Calculated properties

OH-terminated α-cristobalite SiO2(101) with 4.9 single Si-OH groups per nm², band of the antisymmetric Si-C stretch of CH3 bonded to Si (mixed with the rock of CH3 bonded to Si; skeletal bend at Si bonded to two C, N and O; one mode per cell) at the reacting site after the step O-H* + SiMe3(NC4H8) → O-SiMe2(NC4H8)* + CH4, 1.6 nm² cell | r²SCAN+rVV10 (remark: such values missed their lab check in r2SCAN+rVV10; the product may have lower forms) | ω_harm: 805 cm^-1